{"formula": "intermediate in the aqueous cleavage of the Si-C bond of Si(OH)3-C6H5 (a cluster model of a low-k film, as made or after a plasma) by HF2⁻", "case": "3 further explicit waters, etchant at 1 mol/L, associative path; at this point: adduct", "xc": "ωB97M-V/SMD//B3LYP-D4", "Si-C Wiberg bond order (bond to the leaving group)": 0.72, "intrinsic atomic orbital charge on the central Si [e]": 1.80, "intrinsic atomic orbital charge on the leaving C [e]": -0.42, "Si-F Wiberg bond order (new bond)": 0.45}